Simulation summary

formula; space group; theory; result
HfTaFe2; P4/mmm, #123; r²SCAN; "density of states at the Fermi level with spin-orbit coupling 0.59 per eV per atom; cohesive energy with SOC 5.78 eV/atom"
TaNi2Pd; I4/mmm, #139; r²SCAN; density of states at the Fermi level with spin-orbit coupling 0.36 per eV per atom
TaMn2Pt9; P4/mmm, #123; r²SCAN; "density of states at the Fermi level with spin-orbit coupling 0.73 per eV per atom; cohesive energy with SOC 5.62 eV/atom"
HfNiIrIn; F-43m, #216; r²SCAN; density of states at the Fermi level with spin-orbit coupling 0.27 per eV per atom
MgCuSb; P63/mmc; r²SCAN; density of states at the Fermi level with spin-orbit coupling 0.11 per eV per atom
Sc2Pt2Ga; C2/c; r²SCAN; density of states at the Fermi level with spin-orbit coupling 0.55 per eV per atom
Y5Au; C2/m; r²SCAN; density of states at the Fermi level with spin-orbit coupling 0.92 per eV per atom
HfAlB4; P6/mmm, #191; r²SCAN; "density of states at the Fermi level with spin-orbit coupling 0.21 per eV per atom; cohesive energy with SOC 6.21 eV/atom"
NiIrIn2; P4/mmm, #123; r²SCAN; density of states at the Fermi level with spin-orbit coupling 0.32 per eV per atom
Hf3IrZn2; P-3m1; r²SCAN; "density of states at the Fermi level with spin-orbit coupling 0.58 per eV per atom; cohesive energy with SOC 5.04 eV/atom"
RaCuAs; P63/mmc; r2SCAN+rVV10; density of states at the Fermi level with spin-orbit coupling 0.06 per eV per atom
Co5Ir; Amm2, #38; r²SCAN; "density of states at the Fermi level with spin-orbit coupling 0.80 per eV per atom; cohesive energy with SOC 4.89 eV/atom"